DFT results

Task: estimate the TASK result for an O vacancy with added H near the interface of amorphous Al2O3 on β-Ga2O3(-201) (3.1 Å into the amorphous Al2O3 from interface 1) (remark: one site in one model; one charge is only metastable; the passivant doesn't stay bonded at the defect; includes a wider rearrangement of the stack; its depth differs with its charge; the same calculation in HSE06 missed its lab check).
Answer: E(+3/+2) − EV(β-Ga2O3) 5.14 eV

Q: What does hybrid DFT (HSE06) give for a near-interface O vacancy in a-SiO2/β-Ga2O3(-201) (2.9 Å into the β-Ga2O3 from interface 1, at a site bonded to 4 Ga) (remark: one site in one model; not converged with the cell's size; this method missed its lab check)?
A: The E(+2/0) − EV(β-Ga2O3) is 3.00 eV, the transition level below conduction band of β-Ga2O3 (+2/0) is 1.19 eV, the Et − Ev (+2/0), a-SiO2 is 3.84 eV, the depth of the (+2/0) defect level below the conduction band edge of amorphous SiO2 is 3.63 eV, the E(0/-2) − EV(β-Ga2O3) is 3.72 eV and the transition level below conduction band of β-Ga2O3 (0/-2) is 0.47 eV.